At the r2SCAN level, the (100) facet of cubic Sm [No. 225] (outermost layer Sm, subsurface Sm) shows a direction-averaged surface stress (tensile positive) of 0.4 N/m.
At the r2SCAN level, the (0001) surface of EuZnSi [P63/mmc] (ending in half a plane of Eu over ZnSi) shows a direction-averaged surface stress (tensile positive) of -0.4 N/m.